Calculated properties

crystal	space group	system	functional	result
W3Si2Ge4	Fmm2	-	SevenNet-l3i5 (machine-learned potential)	polycrystalline shear wave velocity 2.869 km/s; θ_D from elastic constants 388.8 K
InAlPAs	R3m	-	HSE06@PBE	computed min. direct gap 1.271 eV
ordered In0.8Ga0.2As	Cm	Cd_In (site 4 of 4), 1/12 substitution	PET-OMAD-S (machine-learned potential)	substitution energy 0.67 eV
ordered In0.5Al0.5Sb(11-20) surface	P3m1	film thickness 11.2 Å	HSE06@PBE	electron affinity (EA) 3.71 eV
K3NaBa2Sn2O8	P1	-	GGA-PBEsol	mixing enthalpy with respect to C2/m K2BaSnO4 and C2/m Na2BaSnO4 7.878 meV atom⁻¹
IrSbTe(100) surface	Pca21	film thickness 12.8 Å	HSE06@PBE	electron affinity (EA) 4.52 eV
Sn2GeSe6	C2/m	nanosheet, number of layers: 1	HSE06 hybrid DFT	computed min. direct gap 0.999 eV
RbPbI3	Pnma	-	PET-OMat-S (machine-learned potential)	average volume per atom 46.2 A^3/atom